Calculated properties

Q: What does PBEsol on HSE06 geometries give for N on Al's site in wurtzite AlN in P63mc (charge -1, spin 1/2, about Cs symmetry, nucleus: Al with 4 N at 1.85 to 1.92 Å, 2.98 Å from the atom with the most spin, mean of 2 alike)?
A: The ²⁷Al quadrupolar coupling constant is 5.67 MHz and the spin-up minus spin-down electron count in the atom's Voronoi cell is 0.006 electrons.

Task: estimate the PBEsol on HSE06 geometries result for a substitutional N impurity at the O site (N_O) in alpha-Al2O3 (charge 0, spin 1/2, about C2 symmetry, nucleus: Al with 6 O at 1.85 to 2.02 Å, 4.69 Å from the atom with the most spin, mean of 2 alike).
Answer: ²⁷Al quadrupolar coupling constant 2.55 MHz and spin-up minus spin-down electron count in the atom's Voronoi cell 0.003 electrons